Calculated properties

[r2SCAN] amorphous In-Zn-O with In:Zn = 2:1, In atom (bonded to 4 O and 1 H; to 4 O without the defect; 2.24 Å from the defect) at interstitial H (charge -1; as H on metal; nearest metals Zn at 1.7 Å, In at 2.1 Å, In at 2.2 Å, In at 3.0 Å and In at 3.0 Å) (remark: such values missed their lab check, which had only other elements; a learned potential made the glass; usually not the lowest form at this charge): ¹¹⁵In NMR quadrupolar coupling parameter C_Q = 162 MHz, quadrupole asymmetry parameter η = 0.82
[HSE06 on r2SCAN geometries] amorphous 4:1:1 indium-gallium-zinc oxide, In atom (bonded to 5 O at 2.07 to 2.26 Å), quenched sample no. 7, free of defects (remark: such values missed their lab check, which had only other elements; a learned potential made the glass): ¹¹⁵In NMR quadrupolar coupling parameter C_Q = -146 MHz
[LAK on r2SCAN geometries] amorphous In-Zn oxide (In:Zn = 5:1), In atom (neighbours O at 2.08, 2.13, 2.15, 2.18 and 2.21 Å; H at 1.89 Å; nearest metal Zn at 3.13 Å; 1.89 Å from the defect) at an O vacancy with one H 4.1 Å away (charge +1; as H on metal; the missing O was bonded to 4 In; the metals nearest to the vacant site are In at 2.2 Å, In at 2.3 Å, In at 2.5 Å, In at 2.7 Å and Zn at 2.9 Å) (remark: such values missed their lab check, which had only other elements; a learned potential made the glass): ¹¹⁵In NMR quadrupolar coupling parameter C_Q = 143 MHz, quadrupole asymmetry parameter η = 0.66
[LAK on r2SCAN geometries] amorphous In-Ga-O with In:Ga = 2:1, In atom (bonded to 6 O; 3.19 Å from the defect) at an O vacancy holding two H (charge +2; as one H on metal and a hydroxyl; the missing O was bonded to 1 In and 2 Ga; nearest metals Ga at 2.0 Å, Ga at 2.1 Å, In at 2.4 Å, In at 3.0 Å and Ga at 3.7 Å) (remark: such values missed their lab check, which had only other elements; a learned potential made the glass; the sign means little, as η is near 1): ¹¹⁵In NMR quadrupolar coupling parameter C_Q = 261 MHz
[r2SCAN] amorphous In-Ga-O with In:Ga = 1:2, In atom (bonded to 6 O; to 5 O without the defect; 3.48 Å from the defect) at an O vacancy (charge +2; the missing O was bonded to 2 In and 2 Ga; nearest metals In at 2.0 Å, Ga at 2.3 Å, Ga at 2.4 Å, In at 2.5 Å and In at 3.5 Å) (remark: such values missed their lab check, which had only other elements; a learned potential made the glass; the sign means little, as η is near 1): ¹¹⁵In NMR quadrupolar coupling parameter C_Q = 167 MHz, quadrupole asymmetry parameter η = 0.99
[HSE06 on r2SCAN geometries] amorphous 2:3:1 indium-gallium-zinc oxide, In atom (bonded to 6 O at 2.08 to 2.54 Å), quenched sample no. 7, free of defects (remark: such values missed their lab check, which had only other elements; a learned potential made the glass): ¹¹⁵In NMR quadrupolar coupling parameter C_Q = 304 MHz
[r2SCAN] amorphous In-Ga-Zn oxide (In:Ga:Zn = 1:2:1), In atom (bonded to 6 O; 3.47 Å from the defect) at interstitial H (charge -1; as a hydroxyl; nearest metals Ga at 2.3 Å, Ga at 2.4 Å, In at 2.5 Å, Ga at 2.6 Å and In at 2.9 Å) (remark: such values missed their lab check, which had only other elements; a learned potential made the glass; metals trap two of the electrons, and in HSE06 such forms are almost never as stable as charge +1; includes a lasting rearrangement of the glass): ¹¹⁵In NMR quadrupolar coupling parameter C_Q = 283 MHz, quadrupole asymmetry parameter η = 0.55
[r2SCAN] amorphous 5:1:3 indium-gallium-zinc oxide, In atom (bonded to 5 O at 2.07 to 2.25 Å), quenched sample no. 6, free of defects (remark: such values missed their lab check, which had only other elements; a learned potential made the glass): ¹¹⁵In NMR quadrupolar coupling parameter C_Q = -121 MHz, quadrupole asymmetry parameter η = 0.55
[LAK on r2SCAN geometries] amorphous 2:1:3 indium-gallium-zinc oxide, In atom (bonded to 5 O; 2.77 Å from the defect) at interstitial H (charge +1; as a hydroxyl; nearest metals In at 2.5 Å, In at 2.7 Å, In at 2.8 Å, Zn at 2.9 Å and Zn at 3.1 Å) (remark: such values missed their lab check, which had only other elements; a learned potential made the glass): ¹¹⁵In NMR quadrupolar coupling parameter C_Q = 239 MHz
[HSE06 on r2SCAN geometries] amorphous 3:2:1 indium-gallium-zinc oxide, In atom (bonded to 5 O and 1 H; to 5 O without the defect; 1.85 Å from the defect) at an O vacancy holding two H (charge 0; as two H on metals; the missing O was bonded to 2 In, 1 Ga and 1 Zn; nearest metals Zn at 1.7 Å, Ga at 2.0 Å, In at 2.8 Å, In at 2.8 Å and In at 3.2 Å) (remark: such values missed their lab check, which had only other elements; a learned potential made the glass; includes a lasting rearrangement of the glass): ¹¹⁵In NMR quadrupolar coupling parameter C_Q = -222 MHz